DFT results

## SrPdS2O (Cmcm)
PBEsol+DMFT results
largest long-lived d-shell local moment in the paramagnetic state: 0.157 Bohr magnetons
largest equal-time local magnetic moment of any d shell: 0.959 Bohr magnetons
mass enhancement factor: 1.131

## HgCd3Se4 (R3m)
Stillinger-Weber (force field) results
volume per atom: 27.8 Å3/atom

## In2Sr2S5 (Ima2)
GW (G0W0@r2SCAN) results
theoretical VBM–CBM gap: 1.61 eV

## SnSrOSe2 (P2_12_12_1)
hybrid DFT (HSE06) results
theoretical VBM–CBM gap: 2.58 eV

## Sn3Pb4S7 (Imm2), uniaxial strain ε = -3% along [100]
DFT (r2SCAN) results
strain energy Es: 4.564 meV/atom
uniaxial tensile stress (negative in compression): -1.872 GPa

## SnSi8C (R3m), under uniaxial strain of -2.4% in the [11-20] direction, other dimensions fixed
GFN1-xTB (tight binding) results
theoretical VBM–CBM gap: 0.00 eV

## NdNaO2 (R-3m), under an applied pressure of 3 GPa
DFT (PBEsol) results
volume per atom: 14.1 Å3/atom

## Ni2SrSi2 (I4/mmm)
DFT (r2SCAN) results
length of lattice vector a: 4.056 Å
c-axis lattice parameter: 10.20 Å
ρ: 5.173 g/cm³
average distance from each atom to its closest neighbor: 2.479 Å

## Mg2PbSnS4 (P2/m)
DFT (PBEsol) results
theoretical VBM–CBM gap: 0.49 eV

## RuMo2 (P-3m1)
hybrid DFT (HSE06) results
E_f: 0.21 eV atom⁻¹

## Si5C3 (P-4m2)
GFN1-xTB (tight binding) results
volume per atom: 14.3 Å3/atom

## Ni2RhFe (P4/mmm)
DFT (PBEsol) results
density of states within about 0.2 eV of the Fermi energy: 0.843 states/eV per atom
avg. Fermi velocity vF: 3.157 10⁵ m/s
spin polarization around the Fermi energy: -12.38 %
Voigt–Reuss–Hill shear modulus: 108.1 GPa
E_Hill: 280.1 GPa
elastic tensor component C11: 309.9 GPa

## Fe2TiSc (P4/mmm)
PET-OMat-S (machine-learned potential) results
elastic tensor component C44: 46.72 GPa
isotropic Poisson ratio (VRH): 0.314
aggregate compressional wave velocity VP: 5.984 km s⁻¹
transverse wave speed cT in a polycrystalline solid: 3.118 km s⁻¹
elastic-constant Debye temperature TD: 431.2 K

## MgZn7S5Se3 (P3m1)
SevenNet-0 (machine-learned potential) results
elastic tensor component C44: 22.11 GPa
isotropic Poisson ratio (VRH): 0.322
aggregate compressional wave velocity VP: 4.822 km s⁻¹
transverse wave speed cT in a polycrystalline solid: 2.471 km s⁻¹
elastic-constant Debye temperature TD: 294.8 K

## NaCuZrSe3 (Cmcm)
SevenNet-0 (machine-learned potential) results
volume per atom: 22.6 Å3/atom

## Ta2B (I4/mcm), uniaxial strain ε = -1.5% along [100]
r2SCAN-L results
theoretical VBM–CBM gap: 0.00 eV
lab value: unstrained Ta2B (C16 (Al2Cu type), I4/mcm): band gap = 0 eV (a metal, no gap)